Simulation summary

Q: What does PBE give for CdPb5Te6 (C2/m, #12)?
A: The volume per atom is 34.3 Å³/atom.

Q: What does MACE-MPA-0 (machine-learned potential) give for AsGa2P (R-3m, #166)?
A: The volume per atom is 17.8 Å³/atom.